Computed values

Formula; Space group; Case; Functional; Remark; Result
MgZnSSe; Pm; +1.6% biaxial strain in the (001) plane; DFT (r2SCAN); -; "energy relative to the unstrained structure 3.838 meV per atom; mean in-plane stress σ∥ (positive = tensile) 1.738 GPa"
RbTiBr₃; P6₃/mmc, #194; biaxially strained by -2.4% in the (112̄0) plane; PET-OMat-S (machine-learned potential); -; "energy relative to the unstrained structure 3.259 meV per atom; mean in-plane stress σ∥ (positive = tensile) -0.637 GPa"
Ga2AlB2As5; Cm; +0.5% biaxial strain in the (010) plane; DFT-PBEsol; -; "energy relative to the unstrained structure 0.573 meV per atom; mean in-plane stress σ∥ (positive = tensile) 1.076 GPa"
VPd7; I4/mmm; +3% biaxial strain in the (110) plane, other dimensions held; DFT-PBEsol; -; "energy relative to the unstrained structure 35.14 meV per atom; mean in-plane stress σ∥ (positive = tensile) 12.14 GPa"
A15 V₃Pd; -; [001]–[110] shear strain: +1.12%; PET-OMAD-S (machine-learned potential); -; "energy relative to the unstrained structure 0.378 meV per atom; shearing stress 0.820 GPa"
V₇Rh; I4/mmm, #139; biaxially strained by -1% in the (001) plane; rMS-RPBEl; -; "energy relative to the unstrained structure 2.699 meV per atom; mean in-plane stress σ∥ (positive = tensile) -3.838 GPa"
wurtzite InAs; -; +1% strain applied along the [0001] axis; PET-MAD-S 1.6 (machine-learned potential); -; "energy relative to the unstrained structure 0.862 meV per atom; uniaxial stress (+ tensile, − compressive) 0.974 GPa"
Cd₄SeTeS₂; Amm2, #38; biaxially strained by +1.6% in the (100) plane; DFT (r2SCAN); -; "energy relative to the unstrained structure 3.266 meV per atom; mean in-plane stress σ∥ (positive = tensile) 1.284 GPa"
Sc₂GeO₅; C2/c, #15; +2% strain applied along the [010] axis; PET-OMat-S (machine-learned potential); -; "energy relative to the unstrained structure 2.768 meV per atom; uniaxial stress (+ tensile, − compressive) 3.399 GPa"
hcp Al; P6₃/mmc, #194; [0001]–[112̄0] shear strain: +3.6%; BEEF-vdW; doubtful: the k-mesh, or the interpolation on it, may be too coarse; "energy relative to the unstrained structure 1.393 meV per atom; shearing stress 0.691 GPa"
niggliite (PtSn); -; ε_biax = +2.25% in the (112̄0) plane, all other strains zero; PET-OMat-S (machine-learned potential); -; "energy relative to the unstrained structure 17.29 meV per atom; mean in-plane stress σ∥ (positive = tensile) 5.439 GPa"
RuGa₂; Fddd, #70; ε_biax = +1% in the (001) plane, all other strains zero; DFT (r2SCAN); -; "energy relative to the unstrained structure 2.953 meV per atom; mean in-plane stress σ∥ (positive = tensile) 3.621 GPa"
UPt₂Sn; P6₃/mmc, #194; ε_biax = +2.4% in the (0001) plane, all other strains zero; hybrid DFT (HSE06); doubtful; "energy relative to the unstrained structure -11.95 meV per atom; mean in-plane stress σ∥ (positive = tensile) 4.543 GPa"
Ta₂IrNi₈; C2/m, #12; biaxially strained by +0.75% in the (001) plane; PET-OMat-S (machine-learned potential); -; "energy relative to the unstrained structure 1.513 meV per atom; mean in-plane stress σ∥ (positive = tensile) 2.603 GPa"
TiMoN₂; P6₃/mmc, #194; [11̄00]–[0001] shear strain: +1.5%; PET-OMat-S (machine-learned potential); -; "energy relative to the unstrained structure 1.403 meV per atom; shearing stress 3.017 GPa"
Ca₃ScAu₄; P4/mmm, #123; ε_biax = -4.5% in the (001) plane, all other strains zero; PET-MAD-S 1.6 (machine-learned potential); -; "energy relative to the unstrained structure 42.72 meV per atom; mean in-plane stress σ∥ (positive = tensile) -7.425 GPa"
Mo₂RhNi; Pmmn, #59; ε_biax = +2.25% in the (001) plane, all other strains zero; MACE-MPA-0 (machine-learned potential); -; "energy relative to the unstrained structure 24.64 meV per atom; mean in-plane stress σ∥ (positive = tensile) 11.69 GPa"
C₁₆H₄Br₄N₄; P1̄, #2; ε_biax = +3.6% in the (100) plane, all other strains zero; rVV10; -; "energy relative to the unstrained structure 4.322 meV per atom; mean in-plane stress σ∥ (positive = tensile) 1.144 GPa"
ordered Sc₃Te₀.₅Se₀.₅; Amm2, #38; biaxially strained by +1% in the (001) plane; hybrid DFT (HSE06); -; "energy relative to the unstrained structure 2.295 meV per atom; mean in-plane stress σ∥ (positive = tensile) 1.487 GPa"
NiPt6In; P4/mmm; +2% biaxial strain in the (100) plane, other dimensions held; MACE-MPA-0 (machine-learned potential); -; "energy relative to the unstrained structure 15.77 meV per atom; mean in-plane stress σ∥ (positive = tensile) 7.658 GPa"
BaGd₂Se₃; C2/m, #12; biaxially strained by +1.6% in the (100) plane; MACE-MPA-0 (machine-learned potential); -; "energy relative to the unstrained structure 4.164 meV per atom; mean in-plane stress σ∥ (positive = tensile) 1.457 GPa"
In₅Ga₃Se₇S; P3m1, #156; ε_biax = +2.4% in the (0001) plane, all other strains zero; r2SCAN+D3(BJ); -; "energy relative to the unstrained structure 9.415 meV per atom; mean in-plane stress σ∥ (positive = tensile) 2.274 GPa"
hcp Fe; P6₃/mmc, #194; [112̄0]–[11̄00] shear strain: +2.4%; PET-OMAD-S (machine-learned potential); -; "energy relative to the unstrained structure 3.237 meV per atom; shearing stress 4.436 GPa"
LiCrO₂; C2/m, #12; biaxially strained by +0.75% in the (001) plane; MACE-MPA-0 (machine-learned potential); doubtful; "energy relative to the unstrained structure 1.108 meV per atom; mean in-plane stress σ∥ (positive = tensile) 2.525 GPa"